Simulation summary

gaseous Mo(NtBu)Br⁻ (anion of: bromo(tert-butylimido)molybdenum) was studied in ωB97M-V//ωB97X-D3(BJ), where its 2S+1 (ground state) equals 3.
Within DFT-r2SCAN, V_O + S near the interface of a-Al2O3 on a-InGaZnO4 (at a depth of 0.4 Å in amorphous Al2O3 from interface 2) (remark: one site in one model; not checked against measurements) is found to have an E_bind of S (isolated-atom reference, positive = stable against loss of the atom), same charge 0 with and without the atom of 4.08 eV.